Formula & Space group & Functional & Remark & DOS near E_F (about ±0.2 eV) [states/eV per atom] & Spin polarization near E_F [%] & Largest single-site spin moment (m_max) [μB] \\
\hline
Fe2Ir5 & Immm & r2SCAN & not the ground state & 0.886 & 3.37 & 2.953 \\